Calculated properties

We ran PBEsol + non-self-consistent spin-orbit coupling on rescaled r²SCAN geometries on a free-standing 1.2 nm thick (10-10) film of TaSi2 (space group P6222) (17 atomic layers, both faces Si-terminated and cut 0.66 Å above the next Si layer, 300 K, current along [1-210]) (remark: not checked against measurements) and found that its width-normalised ballistic conductance for a chemical potential shift of -0.2 eV is 3.66 G₀/nm, its width-normalised ballistic conductance for a chemical potential shift of -0.1 eV is 3.71 G₀/nm, its width-normalised ballistic conductance for a chemical potential shift of +0.1 eV is 4.05 G₀/nm and its width-normalised ballistic conductance for a chemical potential shift of +0.2 eV is 3.80 G₀/nm.
When a free-standing 0.46 nm thick (010) film of orthorhombic rhodium silicide RhSi (space group Pnma) (3 atomic layers thick, [100] transport direction, T = 300 K) is calculated with PBEsol on rescaled r²SCAN geometries (remark: not checked against measurements; functionals differ widely on its moments), the width-normalised ballistic conductance for a chemical potential shift of -0.2 eV is 2.24 G₀/nm, the width-normalised ballistic conductance for a chemical potential shift of -0.1 eV is 2.77 G₀/nm, the width-normalised ballistic conductance for a chemical potential shift of +0.1 eV is 2.96 G₀/nm and the width-normalised ballistic conductance for a chemical potential shift of +0.2 eV is 3.18 G₀/nm.
When a free-standing 1.05 nm thick (100) film of OsAl (space group Pm-3m) (7 atomic layers, both faces Al-terminated, 300 K, current along [010]) is calculated with PBEsol + non-self-consistent spin-orbit coupling on rescaled r²SCAN geometries (remark: not checked against measurements), the width-normalised ballistic conductance for a chemical potential shift of -0.2 eV is 12.3 G₀/nm, the width-normalised ballistic conductance for a chemical potential shift of -0.1 eV is 12.4 G₀/nm, the width-normalised ballistic conductance for a chemical potential shift of +0.1 eV is 10.4 G₀/nm and the width-normalised ballistic conductance for a chemical potential shift of +0.2 eV is 8.24 G₀/nm.
When a free-standing 0.62 nm thick (111) film of Cu (space group Fm-3m) (3 atomic layers, with 9 O atoms/nm² adsorbed in an ordered layer on the top face, 300 K, current along [1-21]) is calculated with PBEsol on rescaled r²SCAN geometries (remark: not checked against measurements; functionals differ widely on its moments), the width-normalised ballistic conductance for a chemical potential shift of +0.1 eV is 5.43 G₀/nm.
When a free-standing 0.49 nm thick (0001) film of trigonal tantalum nitride Ta2N (space group P-3m1) (atomic layers: 3, termination: Ta on N (both faces), unrelaxed first interlayer spacing: 1.26 Å, temperature: 300 K, current direction: [1-100]) is calculated with RPBE on rescaled r²SCAN geometries (remark: not checked against measurements), the width-normalised ballistic conductance for a chemical potential shift of -0.2 eV is 5.16 G₀/nm, the width-normalised ballistic conductance for a chemical potential shift of -0.1 eV is 5.39 G₀/nm, the width-normalised ballistic conductance for a chemical potential shift of +0.1 eV is 6.11 G₀/nm and the width-normalised ballistic conductance for a chemical potential shift of +0.2 eV is 6.43 G₀/nm.
We ran r2SCAN on a free-standing 0.92 nm thick (100) film of cubic molybdenum silicide Mo3Si (space group Pm-3n) (thickness: 7 atomic layers, termination: Mo/Si on each face, T = 300 K, J ∥ more conductive in-plane <100> axis) (remark: not checked against measurements) and found that its width-normalized ballistic conductance is 8.51 G₀/nm, its area-normalized ballistic conductance is 0.719 ×10¹⁵ S/m², its area-normalized ballistic conductance relative to bulk is 0.871 and its CRTA conductivity divided by the bulk value at identical τ is 0.581.
When a free-standing 1.11 nm thick (0001) film of MoP (space group P-6m2) (7 atomic layers, both faces Mo-terminated, with 5.5 Cl atoms/nm² adsorbed in an ordered layer on the top face, 300 K, current along [11-20]) is calculated with PBEsol on rescaled r²SCAN geometries (remark: not checked against measurements; the adsorbed atoms are so close that they probably repel and overlap), the width-normalised ballistic conductance for a chemical potential shift of -0.2 eV is 9.31 G₀/nm, the width-normalised ballistic conductance for a chemical potential shift of -0.1 eV is 9.44 G₀/nm, the width-normalised ballistic conductance for a chemical potential shift of +0.1 eV is 7.37 G₀/nm and the width-normalised ballistic conductance for a chemical potential shift of +0.2 eV is 7.19 G₀/nm.
When a free-standing 0.22 nm thick (110) film of tetragonal Ru-Al compound Ru2Al3 (space group I4/mmm) (1 atom thick, at 300 K, current in the [1-1-1] direction) is calculated with r2SCAN (remark: not checked against measurements; magnetic here, unlike the bulk, perhaps spuriously), the width-normalised ballistic conductance for a chemical potential shift of -0.2 eV is 2.64 G₀/nm, the width-normalised ballistic conductance for a chemical potential shift of -0.1 eV is 2.67 G₀/nm, the width-normalised ballistic conductance for a chemical potential shift of +0.1 eV is 2.42 G₀/nm and the width-normalised ballistic conductance for a chemical potential shift of +0.2 eV is 2.34 G₀/nm.
When a free-standing 1.13 nm thick (100) film of HfN (space group Fm-3m) (5 atomic layers, 300 K, current along [011]) is calculated with r2SCAN (remark: not checked against measurements), the width-normalised ballistic conductance for a chemical potential shift of -0.2 eV is 13.8 G₀/nm, the width-normalised ballistic conductance for a chemical potential shift of -0.1 eV is 13.7 G₀/nm, the width-normalised ballistic conductance for a chemical potential shift of +0.1 eV is 13.8 G₀/nm and the width-normalised ballistic conductance for a chemical potential shift of +0.2 eV is 14.1 G₀/nm.
We ran RPBE on rescaled r²SCAN geometries on a free-standing 0.4 nm thick (11-20) film of trigonal Ni-Al compound Ni2Al3 (space group P-3m1) (2 atomic layers thick, [1-100] transport direction, T = 300 K) (remark: not checked against measurements) and found that its width-normalised ballistic conductance for a chemical potential shift of -0.2 eV is 6.18 G₀/nm, its width-normalised ballistic conductance for a chemical potential shift of -0.1 eV is 6.22 G₀/nm, its width-normalised ballistic conductance for a chemical potential shift of +0.1 eV is 5.04 G₀/nm and its width-normalised ballistic conductance for a chemical potential shift of +0.2 eV is 4.51 G₀/nm.
We ran RPBE on rescaled r²SCAN geometries on a free-standing 1.21 nm thick (010) film of orthorhombic palladium silicide PdSi (space group Pnma) (7 atomic layers thick, [100] transport direction, T = 300 K) (remark: not checked against measurements) and found that its width-normalised ballistic conductance for a chemical potential shift of -0.2 eV is 6.57 G₀/nm, its width-normalised ballistic conductance for a chemical potential shift of -0.1 eV is 7.83 G₀/nm, its width-normalised ballistic conductance for a chemical potential shift of +0.1 eV is 7.82 G₀/nm and its width-normalised ballistic conductance for a chemical potential shift of +0.2 eV is 7.76 G₀/nm.
When a free-standing 0.22 nm thick (100) film of cubic tantalum nitride TaN (space group Fm-3m) (1 atom thick, at 300 K, current in the [011] direction) is calculated with r2SCAN (remark: not checked against measurements; magnetic here, unlike the bulk, perhaps spuriously), the width-normalized ballistic conductance is 4.58 G₀/nm, the area-normalized ballistic conductance is 1.61 ×10¹⁵ S/m², the area-normalized ballistic conductance relative to bulk is 0.980, the CRTA conductivity divided by the bulk value at identical τ is 0.760 and the percentage of ballistic conductance carried by majority-spin electrons is 52 %.
When a free-standing 0.59 nm thick (001) film of tetragonal tantalum arsenide TaAs (space group I4_1md) (4-atomic-layer asymmetric slab, ordered N adsorption on the Ta-terminated top side at 8.4 × 10¹⁴ atoms/cm², 300 K, conduction along the high-conductance in-plane <100> axis) is calculated with PBEsol on rescaled r²SCAN geometries (remark: not checked against measurements), the width-normalised ballistic conductance for a chemical potential shift of -0.2 eV is 6.39 G₀/nm, the width-normalised ballistic conductance for a chemical potential shift of -0.1 eV is 8.45 G₀/nm, the width-normalised ballistic conductance for a chemical potential shift of +0.1 eV is 5.04 G₀/nm and the width-normalised ballistic conductance for a chemical potential shift of +0.2 eV is 4.18 G₀/nm.
We ran r2SCAN on a free-standing 1.39 nm thick (111) film of tetragonal Ti-Al compound TiAl (space group P4/mmm) (6-atomic-layer film at 300 K, current flow parallel to [11-2], indexed in the four-atom cell setting) (remark: not checked against measurements; a lower magnetic state may have been missed; magnetic here, unlike the bulk, perhaps spuriously) and found that its width-normalised ballistic conductance for a chemical potential shift of -0.2 eV is 8.39 G₀/nm, its width-normalised ballistic conductance for a chemical potential shift of -0.1 eV is 8.17 G₀/nm, its width-normalised ballistic conductance for a chemical potential shift of +0.1 eV is 8.67 G₀/nm and its width-normalised ballistic conductance for a chemical potential shift of +0.2 eV is 8.37 G₀/nm.
We ran PBEsol + non-self-consistent spin-orbit coupling on rescaled r²SCAN geometries on a free-standing 0.85 nm thick (110) film of cubic Au-Al compound AuAl2 (space group Fm-3m) (4 atomic layers thick, [001] transport direction, T = 300 K) (remark: not checked against measurements) and found that its width-normalised ballistic conductance for a chemical potential shift of -0.2 eV is 5.77 G₀/nm, its width-normalised ballistic conductance for a chemical potential shift of -0.1 eV is 5.81 G₀/nm, its width-normalised ballistic conductance for a chemical potential shift of +0.1 eV is 7.23 G₀/nm and its width-normalised ballistic conductance for a chemical potential shift of +0.2 eV is 7.14 G₀/nm.
When a free-standing 1.13 nm thick (110) film of CoSi2 (space group Fm-3m) (6 atomic layers, with 5 Cl atoms/nm² adsorbed in an ordered layer on the top face, 300 K, current along [1-10]) is calculated with r2SCAN (remark: not checked against measurements), the width-normalized ballistic conductance is 8.34 G₀/nm, the area-normalized ballistic conductance is 0.573 ×10¹⁵ S/m², the area-normalized ballistic conductance relative to bulk is 0.718, the CRTA conductivity divided by the bulk value at identical τ is 0.536 and the ballistic conductance relative to the clean film along the same crystal direction is 0.883.